Computed values

| Crystal | Space group | Case | Theory | Remark | Result |
|---|---|---|---|---|---|
| Bi3Pd12Zr | No. 123 | - | SOGGA | doubtful: the average over energy may be far from the value at the Fermi level itself, and can even change the other way | electronic density of states near the Fermi level (within about 0.4 eV) 0.537 states/eV per atom |
| HfNTi3 | No. 38 | - | optB86b-vdW | doubtful: it includes the strain energy of another functional's geometry | mixing energy relative to Ti4N and Hf4N in the Cmmm structure 32.35 meV per atom |
| CHfNbS | No. 187 | - | r2SCAN meta-GGA | - | frequency of the lowest Γ-point optical mode (negative values denote imaginary frequencies) 82.71 cm^-1 |
| In2MgRh3 | No. 164 | In-site Pb, on 1 of 12 sublattice sites | HSE06 hybrid DFT | - | substitution energy E_sub 0.75 eV |